First-principles data

Mg2HgZnSe4 (space group I-42m), (100) surface, 11.9 Å film | HSEsol | electron affinity χ 3.96 eV
Sn3Se2S4, sheet | PBEsol+D3(BJ) | electron affinity χ 5.15 eV